Ti<sub>2</sub>Pt<sub>3</sub>Zn in C2/m, (1 0 0) surface plane, 4.1-Å-thick slab by SOGGA -> density of states within about 0.2 eV of the Fermi level 0.817 states/eV per atom, spin polarisation near the Fermi level 1.82 %, largest spin moment on one atom 0.045 μB
Fe<sub>3</sub>Ni in I4/mmm, substitutional Co impurity at the Ni site (Co<sub>Ni</sub>), substituted fraction x = 1/9 by r²SCAN -> lattice constant a 3.455 Å, lattice constant c 7.827 Å, mean distance from the doped site to its 12 nearest neighbours 2.550 Å, change in volume per atom 0.043 %
MgNi<sub>4</sub>Ga<sub>3</sub> in R-3m, (10-10) surface plane, 5.9-Å-thick slab by DFT-LDA -> density of states within about 0.2 eV of the Fermi level 0.602 states/eV per atom
Ti<sub>4</sub>Zr<sub>2</sub>C<sub>5</sub> in R-3m, neutral native Ti interstitial (Ti<sub>i</sub>), 33-atom cell, μ<sub>i</sub> = μ<sub>i</sub>(pure element) by GGA-PBEsol -> formation energy 1.5 eV
Ag2Au6InSb in C2 by GGA-PBEsol -> density 15.05 g/cm³, mean distance to the nearest neighbour 2.893 Å, lattice constant a 5.030 Å, lattice constant b 14.87 Å, lattice constant c 5.015 Å, β of the conventional cell 106.0 °
MgRh<sub>2</sub>Al in P4/mmm, substitutional In impurity at the Mg site (In<sub>Mg</sub>), substituted fraction x = 1/8 by r2SCAN+SOC -> density of states within about 0.4 eV of the Fermi level 0.268 states/eV per atom
Cd<sub>2</sub>OSe in Pnma, substitutional Te impurity at the Se site (Te<sub>Se</sub>), doped with 12.5% tellurium by r²SCAN -> lattice constant a 6.147 Å, lattice constant b 3.828 Å, lattice constant c 14.04 Å, mean distance from the doped site to its 5 nearest neighbours 2.899 Å, change in volume per atom 1.630 %
BaSrMgPd in R3m by MACE-MPA-0 (machine-learned potential) -> shear modulus (Hill average) 5.64 GPa, Young's modulus (Hill average) 15.28 GPa, elastic constant C11 30.51 GPa, elastic constant C12 23.21 GPa, elastic constant C13 8.79 GPa, elastic constant C33 23.24 GPa
Ti<sub>3</sub>GaO in Cmcm, substitutional Zr impurity at the Ti site (Zr<sub>Ti</sub>) (site 2 of 2), substituted fraction x = 1/18 by PBEsol+DMFT -> largest lasting moment of a d shell in the paramagnet 0.173 μB, largest instantaneous moment of a d shell 1.620 μB
ilmenite-type ZnGeO<sub>3</sub>, substitutional Pb impurity at the Zn site (Pb<sub>Zn</sub>), substituted fraction x = 1/8 by r2SCAN+rVV10 -> calculated widest gap near the Fermi level 1.854 eV, calculated gap between filled and empty levels 1.854 eV
BaThSb<sub>2</sub> in R-3m by HSE -> calculated smallest direct gap 0.854 eV
PdNiIn<sub>3</sub> in P-3m1, (11-20) surface plane, 8.9-Å-thick slab by DFT-LDA (remark: doubtful: it includes the strain energy of another functional's geometry) -> surface energy 1.2 J/m²
In<sub>3</sub>GaSe<sub>3</sub>S, neutral Se antisite on the S site (Se<sub>S</sub>) in a sheet, 32-atom supercell by r2SCAN+D3(BJ)-ATM (remark: doubtful) -> electron affinity 4.3 eV
Zr4C2SbS in P-6m2 by HSE -> density of states within about 0.2 eV of the Fermi level 0.318 states/eV per atom
Ba<sub>3</sub>Ta<sub>2</sub>TiO<sub>9</sub> in P-3m1, substitutional Cl impurity at the O site (Cl<sub>O</sub>) (next to 2 Ta), substituted fraction x = 1/27 by HSE -> density of states within about 0.4 eV of the Fermi level 0.220 states/eV per atom
MnTeMoO<sub>6</sub>, atomically thin sheet by optPBE-vdW -> electron affinity 5.0 eV
SrMnSi in P4/nmm, (1 0 0) surface plane, 5.9-Å-thick slab by r²SCAN (remark: doubtful: it includes the strain energy of another functional's geometry) -> surface energy 1.1 J/m²
YScSe2 in P-3m1 by PET-OMat-S (machine-learned potential) -> formation energy -1.7 eV per atom
Ra<sub>2</sub>HgAs<sub>2</sub> in P4/mbm, substitutional Si impurity at the As site (Si<sub>As</sub>), substituted fraction x = 1/12 by GGA-PBEsol -> density of states within about 0.4 eV of the Fermi level 0.422 states/eV per atom
Sn2As2Te5 in P-3m1, Bi substituting for Te (next to 3 As), 1 in 20 by vdW-DF3-opt1 (remark: doubtful: it includes the strain energy of another functional's geometry) -> substitution energy -0.1 eV
Hf<sub>2</sub>ZrS<sub>4</sub>Se<sub>2</sub> in C2, atomically thin sheet, 3 monolayers by r2SCAN+D3(BJ) -> electron affinity 5.2 eV
GaAl<sub>3</sub>As<sub>4</sub> in P3m1, substitutional Pb impurity at the Al site (Pb<sub>Al</sub>) (site 2 of 3), substituted fraction x = 1/12 by HSE -> calculated widest gap near the Fermi level 0.440 eV, calculated gap between filled and empty levels 0.000 eV [experiment: undoped Ga0.25Al0.75As (alloy, F-43m): band gap 2.0 eV (300 K, indirect, Schottky barrier photoresponse)]
CsHgFCl<sub>2</sub> in P2<sub>1</sub>/m, (0 1 0) surface plane, 4.5-Å-thick slab by optB88-vdW (remark: doubtful: the cells may differ in a second way, such as a distortion that only some of them made, so their differences needn't come from the stated change) -> electron affinity 3.1 eV
YZnGeN<sub>3</sub> in Cc, neutral Zn vacancy (V<sub>Zn</sub>), 36-atom supercell by GGA-PBEsol -> net spin moment of the cell 2 μB, largest spin moment on one atom 0.457 μB
RbCaCl<sub>3</sub> in R3c, neutral Rb antisite on the Ca site (Rb<sub>Ca</sub>), 40-atom supercell by DD-PBE0 -> calculated widest gap near the Fermi level 6.822 eV, net spin moment of the cell 1 μB, largest spin moment on one atom 0.115 μB
Na<sub>3</sub>TaS<sub>4</sub> in I-42m by HSE -> lattice constant a 6.197 Å, lattice constant c 11.85 Å, density 2.760 g/cm³, mean distance to the nearest neighbour 2.468 Å, shortest distance between two atoms 2.275 Å
NaAl<sub>2</sub>TaO<sub>6</sub> in R-3 by SevenNet-0 (machine-learned potential) -> shear modulus (Hill average) 58.38 GPa, Young's modulus (Hill average) 153.3 GPa, elastic constant C11 246.9 GPa, elastic constant C12 75.51 GPa, elastic constant C13 63.45 GPa, elastic constant C33 337.6 GPa
NiAsO4 in I41md by GGA-PBEsol (remark: without LO-TO splitting) -> highest zone-center phonon frequency 733 cm⁻¹
Zr<sub>3</sub>NbSi<sub>4</sub>C<sub>8</sub> in Pm, neutral Si vacancy (V<sub>Si</sub>) (site 4 of 4), 32-atom cell, μ<sub>i</sub> = μ<sub>i</sub>(pure element) by r²SCAN -> formation energy 3.9 eV
double perovskite LiLa<sub>2</sub>RuO<sub>6</sub>, neutral Li antisite on the La site (Li<sub>La</sub>), 40-atom supercell by HSE (remark: not the ground state; doubtful) -> calculated widest gap near the Fermi level 0.480 eV
SrNiF4, (010) film, about 7 Å thick (on the ordered crystal's own axes) by HSE12s (remark: not the ground state) -> ionization potential 8.9 eV
In<sub>6</sub>Al<sub>2</sub>P<sub>7</sub>Sb in R3m, neutral Sb antisite on the In site (Sb<sub>In</sub>) (site 4 of 6), 48-atom supercell by DFT-LDA -> calculated gap between filled and empty levels 0.127 eV